DFT (r2SCAN) run on YMgZn (P-62m, No. 189), (0001) surface, Mg3Zn2 termination above Y3Zn and, on the other side, Y3Zn termination above Mg3Zn2 finished: mean surface energy = 1.12 J/m², mean tensile surface stress averaged over directions = 1.1 N/m